Crystal & System & Theory & Remark & Gibbs free energy of activation ΔG‡ at 25 °C for the greatest climb from the reactants or any previously reached minimum [kJ/mol] & lg(k/s⁻¹) per bond from Eyring theory at 25 °C and c(preassociated etchant) = 1 mol/L \\
\hline
the aqueous cleavage of the Si-H bond of Si(OH)-H on an edge of a ten-atom cage cut from silicon and capped with H, as on a (100) face (a cluster model of silicon) by HF2⁻ with NH4⁺ & 3 further explicit waters, etchant at 1 mol/L, its parts already together, direct path with no adduct & ωB97M-V/C-PCM//B3LYP-D4 & this method missed its lab check & 105.7 & -5.7 \\